Computed values

We ran DD-RSH-CAM on interstitial H in SrZrO3 (Pnma) and found that its (+/-) defect level above the top of the valence band is 5.09 eV and its (+/-) defect level below the bottom of the conduction band is 1.50 eV.

We ran r2SCAN on the (111) surface of CrN (Cmcm) (ending in half a plane of Cr over N) and found that its E_surf is 2.86 J m-2.

When a (100)-oriented Tm2SrO4 surface (Pnma) (half a plane of Sr termination above O, from the bulk band edges) is calculated with HSE06 (remark: 4f levels left out), the conduction band minimum below the vacuum level is -1.11 eV.

We ran r2SCAN+U on the (10-2) surface of CoB2S4O16 (P21/c) (ending in half a plane of O over half a plane of O and S) and found that its E_surf is 0.20 J m-2.

We ran r2SCAN+rVV10 on SnZrSeS3 (Pmn21) and found that its monolayer thickness t (top to bottom atomic plane) is 3.07 Å, its center-to-center distance between adjacent layers in the bulk is 6.02 Å and its minimum interlayer atom–atom distance is 3.62 Å.

We ran r2SCAN with HSE06 band edges on interstitial H in Ca2SnO4 (Imma) (remark: further charges may be stable) and found that its (+/-) defect level above the top of the valence band is 3.40 eV and its (+/-) defect level below the bottom of the conduction band is 0.34 eV.

We ran r2SCAN on a (10-10)-oriented InZr2N surface (P63/mmc) (half a plane of N termination above Zr2In) and found that its E_vac − EF is 3.88 eV.

We ran r2SCAN with HSE06 band edges on a F substitutional on O (F_O) in Sn2ZnO5 (Cmcm) (8f lattice site located at 0, 0.05, 0.11) and found that its (+/0) defect level above the top of the valence band is 2.72 eV and its (+/0) defect level below the bottom of the conduction band is 0.02 eV.

We ran r2SCAN on the (150) surface of SrCaSnN (Cmcm) (ending in Sn over SrCa) and found that its Δz of surface Sn (positive away from the slab center) is -0.27 Å.

When a (101)-oriented Sn2CuZr surface (P4/nmm) (Sn termination above CuSn) is calculated with r2SCAN, the E_vac − EF is 4.65 eV.

We ran r2SCAN+rVV10 on the (100) face of CdSnAs2 (cadmium tin diarsenide) (P-4m2) (SnAs termination above CdAs and, on the other side, CdAs termination above SnAs) and found that its average surface energy is 0.75 J m-2 and its tensile surface stress averaged over both faces and all in-plane directions is 0.7 N/m.

When a Mn substitutional on Mg (Mn_Mg) in MgSiP2 (magnesium silicon diphosphide) (Pna21) is calculated with r2SCAN with HSE06 band edges (remark: further charges may be stable), the (0/-) defect level above the top of the valence band is 2.44 eV and the (0/-) defect level below the bottom of the conduction band is 0.10 eV.